| crystal | symmetry | method | remark | mixing energy relative to GeC and SnC in the Cmmm structure [meV per atom] |
|---|---|---|---|---|
| ordered Sn0.5Ge0.5C | Amm2, orthorhombic | HSE06 | doubtful: it includes the strain energy of another functional's geometry | 49.33 |